Formula  Space group  Method  Remark  ΔH_mix relative to MgZrNi2In (Cmmm) and CdZrNi2In (Cmmm) [meV per atom]
MgCdZr2Ni4In2  Amm2, #38  GGA-PBE  doubtful: it includes the strain energy of another functional's geometry  -1.266